Calculated properties

1. monoclinic ordered Sn0.1875Si0.3125Ge0.5 (Cm, No. 8), Cm order with 54% unlike pairs: GGA-PBE (remark: doubtful: the gap is so narrow that the bands may be crossed or inverted) calculated band gap 0.05 eV